Formula  Space group  Functional  Result
Cl₅RbTl₂V  Immm  r²SCAN+U+rVV10  nearest neighbours (V–Cl) 2.42 Å; nearest neighbours (Tl–Cl) 3.10 Å; nearest neighbours (Rb–Cl) 3.52 Å
WMoCr2  P4/mmm  r²SCAN  nearest neighbours (Mo–Cr) 2.61 Å; nearest neighbours (W–Cr) 2.61 Å
Na2LiP3O9·4H2O  P-1  r²SCAN  nearest neighbours (H–O) 0.97 Å; nearest neighbours (P–O) 1.48 Å; nearest neighbours (Li–O) 1.88 Å; nearest neighbours (Na–O) 2.32 Å
Y2ScZr  P4mm  r²SCAN  nearest neighbours (Sc–Zr) 3.18 Å; nearest neighbours (Y–Zr) 3.39 Å; nearest neighbours (Y–Y) 3.40 Å
C2H10N2O8P2Zn2  C2/c  r²SCAN+rVV10  nearest neighbours (N–H) 1.03 Å; nearest neighbours (H–C) 1.09 Å; nearest neighbours (P–O) 1.53 Å; nearest neighbours (Zn–O) 1.92 Å
K3Pu2O7  I4/mmm  r²SCAN  nearest neighbours (Pu–O) 1.93 Å; nearest neighbours (K–O) 2.69 Å
CePaMoO6  P-31c  r²SCAN+U  nearest neighbours (Mo–O) 2.12 Å; nearest neighbours (Pa–O) 2.18 Å; nearest neighbours (Ce–O) 2.30 Å
LaLiSe₂  R3̄m  r²SCAN+rVV10  nearest neighbours (Li–Se) 2.91 Å; nearest neighbours (La–Se) 3.00 Å
C31H32BrN3O3  P1  r²SCAN+rVV10  nearest neighbours (C–H) 1.08 Å; nearest neighbours (C–O) 1.23 Å; nearest neighbours (C–N) 1.31 Å; nearest neighbours (C–C) 1.36 Å; nearest neighbours (C–Br) 1.91 Å
CoLa₅Pb₃  P6₃/mcm  r²SCAN  nearest neighbours (La–Co) 2.88 Å; nearest neighbours (La–Pb) 3.39 Å
NaNiS₃U  Cmcm  r²SCAN  nearest neighbours (Ni–S) 2.25 Å; nearest neighbours (U–S) 2.68 Å; nearest neighbours (Na–S) 2.98 Å
CaIrLa₂Mg  P4/mmm  r²SCAN  nearest neighbours (Mg–Ir) 2.68 Å; nearest neighbours (La–Ir) 2.79 Å; nearest neighbours (Ca–La) 3.87 Å
BaV2TeO8  P21/c  r²SCAN  nearest neighbours (V–O) 1.64 Å; nearest neighbours (Te–O) 1.91 Å; nearest neighbours (Ba–O) 2.75 Å
Cr₂S₉V₄  C2/c  r²SCAN  nearest neighbours (V–S) 2.36 Å; nearest neighbours (Cr–S) 2.37 Å
O₃RbRhSr  C2/m  r²SCAN  nearest neighbours (Rh–O) 1.91 Å; nearest neighbours (Sr–O) 2.52 Å; nearest neighbours (Rb–O) 2.83 Å
Na₅O₁₂Pu₃  P6̄2m  r²SCAN+U  nearest neighbours (Pu–O) 1.86 Å; nearest neighbours (Na–O) 2.32 Å